* polar orthorhombic hafnium oxide (space group Pca21), La-for-Hf substitution complexed with a C-for-O substitution, charge 0, spin 1/2, on the O site with 4 Hf at a mean 2.18 Å, about C1 symmetry, nucleus: Hf with 6 O at 1.99 to 2.30 Å and 1 C at 2.17 Å, 2.17 Å from the atom with the most spin: PBEsol on HSE06 geometries (remark: the electron may be partly the host's own; the isotropic part lacks core polarization) A_iso(¹⁷⁷Hf) 4.49 MHz, ¹⁷⁷Hf anisotropic hyperfine parameter b (A∥ = a + 2b) 2.32 MHz